Simulation summary

With HSE06, we obtain for interstitial F in 3C-SiC (space group F-43m) (remark: this charge state isn't settled) a dNN(F–C) at q = +1 of 1.51 Å and a dNN(F–Si) at q = -1 of 1.88 Å.